We ran r2SCAN+rVV10 on wurtzite-phase Al₀.₆₇Sc₀.₃₃N in which phosphorus occupies 2.08% of the anion positions (stress-free, one quasi-random Al32Sc16PN47 cell) and found that its mean Born effective charge of P (perpendicular to c) is -1.82 e and its mean Born effective charge of P (along c) is -2.74 e.